isolated Cu(ads) on biaxially strained Mo(110) (ε = −3%, compressive) by transition-state theory on r2SCAN+rVV10 (remark: not checked against measurements) -> rate per path of hopping in the easiest direction (25 °C) 7.6e+07 s⁻¹, rate per path of hopping in the easiest direction (100 °C) 5.3e+08 s⁻¹, rate per path of hopping in the easiest direction (250 °C) 4.8e+09 s⁻¹, rate per path of hopping in the easiest direction (400 °C) 1.6e+10 s⁻¹
sapphire (Al2O3), substitutional As on the O site (As_O) by DFT (r2SCAN) -> distance from the As atom to its nearest neighbour, O (charge +5) 1.71 Å, displacement of the As atom from the lattice site (charge +5) 1.14 Å, distance from the As atom to its nearest neighbour, O (charge +3) 1.83 Å, displacement of the As atom from the lattice site (charge +3) 1.23 Å, distance from the As atom to its nearest neighbour, O (charge +1) 2.00 Å, displacement of the As atom from the lattice site (charge +1) 0.63 Å
Al(N(CH3)2)3 adsorbed on Al-terminated θ-CuAl2(001) by optB88-vdW//rev-vdW-DF2 (remark: the same calculation in rev-vdW-DF2 missed its lab check on binding energies) -> harmonic free energy of adsorption at 10 Pa (200 °C) -1.27 eV, harmonic free energy of adsorption at 10 Pa (300 °C) -0.97 eV, harmonic free energy of adsorption at 10 Pa (400 °C) -0.66 eV
TiN (100), bare, reaction [C5H4N]* + Ru(tmm)(CO)3 → [C5H4N]Ru(tmm)(CO)2* + CO (Ru(tmm)(CO)3 = tricarbonyl(trimethylenemethane)ruthenium) at a full inhibitor layer of pyridine (bound by pyridine → C5H4N* + ½ H2; 4.5 per nm²), less one molecule per cell,, supercell area of 1.78 nm² by optB88-vdW//r2SCAN+rVV10 (remark: not checked against measurements; from a constrained structure, not a true saddle) -> transition-state energy (relative to the separated reactants) 4.16 eV, activation barrier (from the adsorbed state) 4.76 eV
Si-doped Ru(0001)/bcc Ta(110) coincidence interface, 1 solute per 0.76 nm², 6:5 surface unit cell match, twist angle 19.5°, Ta strain 0.2% and -1.8% by DFT-PBEsol (remark: the same calculation in r2SCAN missed its lab check; an idealized interface, with no sites tried inside the Ta; the conductor would break within itself first) -> Rice-Wang change in the work of separation per solute atom (negative if embrittling) (solute on the Ru fracture surface) -0.72 eV
H-terminated Si(100)-(2×1), one H per surface dimer atom, reaction AcOH → OAc* + H* (by O-H scission, opening one of the surface's Si-Si bonds; AcOH = acetic acid), surface cell area 1.18 nm², p = 10 Pa by transition-state theory on rev-vdW-DF2//r2SCAN+rVV10 (remark: this method missed its lab check on sticking probabilities; with estimated vibrations) -> log10 of the net rate per site in s⁻¹, ignoring competing reactions (150 °C) -13.4, log10 of the net rate per site in s⁻¹, ignoring competing reactions (250 °C) -10.8, log10 of the net rate per site in s⁻¹, ignoring competing reactions (350 °C) -9.0, log10 of the net rate per site in s⁻¹, ignoring competing reactions (450 °C) -8.3
InGaZnO4 (space group P2/m, No. 10), N–Ga defect pair (N_O–Ga_Zn), Ga and Zn ordered in rows, charge +1, spin 1/2, on the O site with 2 Ga and 2 Zn at a mean 2.03 Å, about Cs symmetry, nucleus: O with 1 Ga at 1.91 Å and 3 In at 2.20 to 2.21 Å, 2.8 Å from the atom with the most spin by hybrid DFT (HSE06) -> net p spin on the atom (in its PAW sphere) 0.024 electrons
amorphous 1:1:2 indium-gallium-zinc oxide, O atom (bonded to 2 In, 1 Ga and 1 Zn; 3.23 Å from the defect) at interstitial H (charge +1; as a hydroxyl; nearest metals Ga at 2.4 Å, Zn at 2.6 Å, Zn at 2.8 Å, Ga at 2.8 Å and In at 3.0 Å) by HSE06 on r2SCAN geometries (remark: such values missed their lab check; a learned potential made the glass) -> quadrupole coupling C_Q of ¹⁷O 2.32 MHz
monolayer SnTe in the SnS structure, +4% strain in the ZZ direction, AC lattice constant fixed, relaxed from a polar geometry by r2SCAN+rVV10 (remark: not checked against measurements; another form is lower than the polar one) -> valence band maximum relative to the vacuum above (at 0.80 of the way from Γ to Y) -4.599 eV, conduction band minimum relative to the vacuum above (at 0.80 of the way from Γ to X) -3.551 eV
H + SiH4 → H2 + SiH3 (abstraction, gas phase) by transition-state theory with Eckart tunneling on PBE0-D3(BJ)//ωB97X-D3(BJ) -> log10 of the rate constant in cm³ molecule⁻¹ s⁻¹ (100 °C, high-pressure limit) -10.3, log10 of the rate constant in cm³ molecule⁻¹ s⁻¹ (200 °C, high-pressure limit) -10.2, log10 of the rate constant in cm³ molecule⁻¹ s⁻¹ (300 °C, high-pressure limit) -10.1, log10 of the rate constant in cm³ molecule⁻¹ s⁻¹ (400 °C, high-pressure limit) -10.0
OH-terminated α-cristobalite SiO2(101), 4.9 single SiOH/nm², reaction O-Zr(NMe2)3* + H → O-Zr(NMe2)2* + HNMe2 (ligand's removal by a hydrogen atom; following O-H* + Zr(NMe2)4 → O-Zr(NMe2)3* + HNMe2; the grafted Zr is bonded to one O and one OH of the surface), surface supercell of 1.63 nm² by r2SCAN+rVV10 (remark: other bonds change too) -> zero-point correction to the reaction energy (from the separated reactants to the separated products) 0.31 eV
amorphous 2:1:1 indium-gallium-zinc oxide, In atom (bonded to 5 O; 3.55 Å from the defect) at an O vacancy holding one H (charge -1; as H on metal; the missing O was bonded to 3 In and 1 Zn; nearest metals Ga at 1.6 Å, In at 1.7 Å, In at 2.4 Å, Zn at 3.0 Å and In at 3.6 Å) by DFT (r2SCAN) (remark: not checked against measurements; a learned potential made the glass; metals trap two of the electrons, and in HSE06 such forms are almost never as stable as charge +1; without the cell's charged background, about 0.2 eV higher per unit of positive charge; with the core hole its sign may differ) -> initial-state In 1s binding-energy shift (relative to its element's mean in the defect-free film) 0.31 eV, initial-state In 1s binding-energy shift (relative to the same atom without the defect) 0.00 eV